Computed values

Compound  Space group  Case  Method  Remark  Average in-plane normal stress (+ tensile, − compressive) [GPa]
thortveitite-type indium digermanate  C2/m  (001) biaxial strain, ε∥ = +3%, ε⊥ = 0  DFT-PBEsol  -  8.312
antiperovskite Cu3PdN  -  (110) biaxial strain, ε∥ = +3%, ε⊥ = 0  WC  doubtful  10.82
Sn3GeSi  R3m  -3% biaxial strain in the (0001) plane, other dimensions held  DFT-PBE  -  -3.956
Ga3AsSb2  I-4m2  +3% (001) biaxial strain  DFT (LDA)  -  2.618
RhCu3  Cmmm  -1.5% (001) biaxial strain  DFT-PBE  doubtful  -3.333
Cd2Sb2O7  Fd-3m  -2% biaxial strain in the (001) plane  DFT-PBE  -  -5.965
Ba2LaCu3O7  Pmmm  +3% biaxial strain in the (001) plane, other dimensions held  DFT-PBEsol  -  8.430
FeTeSe  Pmn21  +2% (001) biaxial strain  DFT-PBE  -  4.649